Computed values

| crystal | case | functional | remark | upper-limit estimate of log10(k∞ / s⁻¹) at T = 200 °C | upper-limit estimate of log10(k∞ / s⁻¹) at T = 300 °C | upper-limit estimate of log10(k∞ / s⁻¹) at T = 400 °C |
|---|---|---|---|---|---|---|
| the gas-phase reaction Cu(hfac)(N2) → Cu(hfac) + N2 | hfac: hexafluoroacetylacetonato | a collision-limit estimate on PBE0-D3(BJ) | not checked against measurements | 7.7 | 9.3 | 10.5 |
| gas-phase reaction TiMe(NMe2)3 → Ti(NMe2)3 + Me | - | a collision-limit estimate on CCSD(T)//PBE0-D3(BJ) | not checked against measurements | -13.0 | -7.6 | -3.8 |
| gas-phase reaction RhCp(CO)2 → RhCp(CO) + CO | - | a collision-limit estimate on CCSD(T)//PBE0-D3(BJ) | not checked against measurements; a ground state's spin is unsure | -7.0 | -2.6 | 0.4 |
| gas-phase reaction SiF3I → SiF2I + F | - | a collision-limit estimate on ωB97M-V//PBE0-D3(BJ) | not checked against measurements | -54.0 | -41.4 | -32.6 |
| gas-phase reaction Ir(Me-amd)(C2H4)2 → Ir(Me-amd)(C2H4) + C2H4 | Me-amd: N,N'-dimethylacetamidinato | a collision-limit estimate on PBE0-D3(BJ) | not checked against measurements | -4.5 | -0.5 | 2.4 |
| the gas-phase reaction Co(acac)(C4H6) → Co(C4H6) + acac | C4H6: butadiene, acac: acetylacetonato | a collision-limit estimate on CCSD(T)//PBE0-D3(BJ) | not checked against measurements; a ground state's spin is unsure; a large T1 diagnostic | -29.3 | -20.6 | -14.5 |
| gas-phase reaction BH2(iPr) → BH2 + iPr | - | a collision-limit estimate on ωB97M-V//PBE0-D3(BJ) | not checked against measurements | -27.0 | -19.0 | -13.4 |
| the gas-phase reaction CuCp(thf) → CuCp + THF | thf: tetrahydrofuran | a collision-limit estimate on r²SCAN-D4//PBE0-D3(BJ) | not checked against measurements | 3.7 | 6.2 | 8.0 |
| the gas-phase reaction AlMe2F → AlMe2 + F | - | a collision-limit estimate on PBE0-D3(BJ) | not checked against measurements | -54.6 | -42.2 | -33.5 |
| gas-phase reaction [LuMe3]2 → 2 LuMe3 | - | a collision-limit estimate on r²SCAN-D4//PBE0-D3(BJ) | not checked against measurements | -6.1 | -1.7 | 1.3 |
| the gas-phase reaction Ru(cod)(CO)3 → Ru(CO)3 + cod | cod: 1,5-cyclooctadiene | a collision-limit estimate on CCSD(T)//PBE0-D3(BJ) | not checked against measurements | -7.9 | -3.0 | 0.4 |
| gas-phase reaction RhH(PF3)4 → Rh(PF3)4 + H | - | a collision-limit estimate on ωB97M-V//PBE0-D3(BJ) | not checked against measurements | -17.3 | -11.2 | -6.8 |
| the gas-phase reaction [Li(OEt)]2 → 2 Li(OEt) | - | a collision-limit estimate on ωB97M-V//PBE0-D3(BJ) | not checked against measurements | -7.5 | -2.8 | 0.4 |
| gas-phase reaction BCl3(NH2Me) → BCl3 + MeNH2 | - | a collision-limit estimate on ωB97M-V//PBE0-D3(BJ) | not checked against measurements | 4.5 | 6.9 | 8.6 |
| gas-phase reaction AgMe → Ag + Me | - | a collision-limit estimate on ωB97M(2)//PBE0-D3(BJ) | not checked against measurements | -4.3 | -0.8 | 1.7 |
| gas-phase reaction SiCl3(Me-amd) → SiCl2(Me-amd) + Cl | Me-amd: N,N'-dimethylacetamidinato | a collision-limit estimate on CCSD(T)//PBE0-D3(BJ) | not checked against measurements | -31.5 | -23.0 | -16.9 |
| gas-phase reaction Y(NEt2)3 → Y(NEt2)2 + NEt2 | - | a collision-limit estimate on r²SCAN-D4//PBE0-D3(BJ) | not checked against measurements | -16.1 | -9.6 | -5.0 |
| the gas-phase reaction SnCl3(StBu) → SnCl3 + StBu | - | a collision-limit estimate on PBE0-D3(BJ) | not checked against measurements | -10.3 | -5.1 | -1.4 |
| gas-phase reaction Cr(C2H4)(CO)5 → Cr(CO)5 + C2H4 | - | a collision-limit estimate on CCSD(T)//PBE0-D3(BJ) | not checked against measurements; the program warned about an electronic state | 4.6 | 7.0 | 8.6 |
| gas-phase reaction SeH(NH2) → SeH + NH2 | - | a collision-limit estimate on CCSD(T)//PBE0-D3(BJ) | not checked against measurements | -8.1 | -3.7 | -0.6 |
| the gas-phase reaction Ni(allyl)2 → Ni(allyl) + allyl | - | a collision-limit estimate on CCSD(T)//PBE0-D3(BJ) | not checked against measurements; a large T1 diagnostic; the program warned about an electronic state | -21.4 | -14.1 | -9.0 |
| gas-phase reaction ZrCl2(OH)2 → ZrCl(OH)2 + Cl | - | a collision-limit estimate on ωB97M(2)//PBE0-D3(BJ) | not checked against measurements | -37.1 | -27.8 | -21.2 |
| the gas-phase reaction As(SiH3)Cl2 → AsCl2 + SiH3 | - | a collision-limit estimate on ωB97M(2)//PBE0-D3(BJ) | not checked against measurements | -8.5 | -3.9 | -0.7 |
| gas-phase reaction GeH3(SH) → GeH3 + SH | - | a collision-limit estimate on CCSD(T)//PBE0-D3(BJ) | not checked against measurements | -18.4 | -12.2 | -7.9 |
| gas-phase reaction La(EtCp)3 → La(EtCp)2 + EtCp | - | a collision-limit estimate on r²SCAN-D4//PBE0-D3(BJ) | not checked against measurements | -22.4 | -14.8 | -9.4 |
| the gas-phase reaction Hf(OH)2 → Hf(OH) + OH | - | a collision-limit estimate on PBE0-D3(BJ) | not checked against measurements; spin-orbit coupling is treated only roughly | -42.2 | -31.8 | -24.5 |
| the gas-phase reaction BMe2(dmae) → BMe2 + dmae | dmae: 2-dimethylaminoethoxo | a collision-limit estimate on ωB97M(2)//PBE0-D3(BJ) | not checked against measurements | -43.1 | -31.8 | -23.9 |
| the gas-phase reaction BBr3(NHMe2) → BBr3 + HNMe2 | - | a collision-limit estimate on ωB97M(2)//PBE0-D3(BJ) | not checked against measurements | 2.6 | 5.4 | 7.4 |
| the gas-phase reaction Ba(OiPr)2 → Ba(OiPr) + OiPr | - | a collision-limit estimate on CCSD(T)//PBE0-D3(BJ) | not checked against measurements | -25.0 | -17.4 | -12.0 |
| gas-phase reaction Ca(dmap)2 → Ca(dmap) + dmap | dmap: 1-dimethylamino-2-propoxo | a collision-limit estimate on ωB97M-V//PBE0-D3(BJ) | not checked against measurements | -31.3 | -22.3 | -15.9 |
| gas-phase reaction MoCl5(NH2Me) → MoCl5 + MeNH2 | - | a collision-limit estimate on ωB97M-V//PBE0-D3(BJ) | not checked against measurements | 5.3 | 7.6 | 9.2 |
| gas-phase reaction Ir(MeCp)(C2H4)2 → Ir(MeCp)(C2H4) + C2H4 | - | a collision-limit estimate on r²SCAN-D4//PBE0-D3(BJ) | not checked against measurements | -3.5 | 0.4 | 3.1 |